a-SiO₂ (1.4 free OH nm⁻²), etch step (*O)3SiF + HF(g) + HF(g) → (*O)2SiF2 + *OH + HF(g) (HF breaking the Si-O back bond, with a second HF as the proton's relay), site: Si, initial bonds: F 1.58 Å, O 1.63 Å, O 1.63 Å, O 1.65 Å, bond broken: 1.65 Å, cell area: 1.45 nm² by RPBE//r²SCAN+rVV10 (remark: not checked against measurements; a lower adsorbed state, with the proton already passed, may exist; one patch of a glass that a learned potential made; one site of one small amorphous model; the surface is metastable, as it has a lower form) => coadsorption energy E_coads of both reactant molecules (negative = bound) 0.09 eV
Si0.5Ge0.5(100)-(2×1), with one H on each dimer atom, etch step (*Ge)(*GeH)(*Si)SiH + H2O(g) + H2O(g) → (*Ge)(*GeH)(*Si)Si(OH) + H2(g) + H2O(g) (H2O replacing H, with a second H2O as the proton's relay), at a site where one Si atom starts bonded to H at 1.49, Si at 2.36, Ge at 2.40, Ge at 2.45 Å, 1.22 nm² cell by HSE06-D3(BJ)//r²SCAN+rVV10 (remark: not checked against measurements; one random arrangement of the alloy) => coadsorption energy of the two molecules before reaction (negative = bound) -0.59 eV, ΔE_rxn (separated reactants → separated products) -0.48 eV, reaction energy before product desorption, relative to the separated reactants -0.96 eV, total desorption energy of both gaseous products 0.47 eV
NH₂/NH-terminated β-Si₃N₄(0001) (6.0 NH₂/nm², 6.0 NH/nm²), etch step (*N)2SiF2 + HF(g) + MeOH(g) → (*N)SiF3 + *NH + CH3OH(g) (HF breaking the Si-N back bond, with MeOH as the proton's relay; once the site has reacted with 1 HF; the site also has a dative bond to *NH2), simulation cell of 1.50 nm² by HSE06-D3(BJ)//r²SCAN+rVV10 (remark: not checked against measurements; a lower adsorbed state, with the proton already passed, may exist) => coadsorption energy E_coads of both reactant molecules (negative = bound) -1.24 eV
H-terminated Si(100)-(2×1), one H per dimer atom, etch step (*Si)2(*SiH)SiH + HF(g) + H2O(g) → (*Si)2(*SiH)SiF + H2(g) + H2O(g) (HF replacing H, with H2O as the proton's relay), surface area of 1.18 nm² per cell by r²SCAN+rVV10 (remark: not checked against measurements) => coadsorption energy of the two molecules before reaction (negative = bound) -0.77 eV, ΔE_rxn (separated reactants → separated products) -1.02 eV, reaction energy before product desorption, relative to the separated reactants -1.42 eV, total desorption energy of both gaseous products 0.39 eV
hydrogen-terminated germanium (110) with one Ge-H bond per top-layer atom, etch step (*Ge)(*GeH)2GeH + HF(g) + HF(g) → (*Ge)(*GeH)2GeF + HF(g) + H2(g) (HF replacing H, with a second HF as the proton's relay), simulation cell of 1.36 nm² by HSE06-D3(BJ)//r²SCAN+rVV10 with a ωB97M-V cluster correction (remark: not checked against measurements) => coadsorption energy E_coads of both reactant molecules (negative = bound) -0.43 eV, ΔE (separated reactants → separated products) -0.32 eV, energy of the adsorbed products relative to the separated reactants -0.78 eV, total desorption energy of the two gaseous products 0.46 eV
hydroxylated monoclinic HfO2(-111), with 2.3 terminal OH and 2.3 bridging OH per nm², etch step *Hf + *OH + HF(g) + H2O(g) → *Hf-F + H2O(g) + H2O(g) (HF turning OH into H2O, with H2O as the proton's relay), 1.31 nm² cell by ωB97M-V//r²SCAN+rVV10 (remark: not checked against measurements) => coadsorption energy of the two molecules before reaction (negative = bound) -2.09 eV, ΔE_rxn (separated reactants → separated products) -0.21 eV, overall reaction energy at the most favorable site found, separated reactants to separated products -0.53 eV, reaction energy before product desorption, relative to the separated reactants -2.70 eV